With PBEsol, we obtain for Ti2ZnAl3 (Cmmm) (remark: without LO-TO splitting) a highest-frequency Γ mode without LO–TO splitting of 341 cm⁻¹.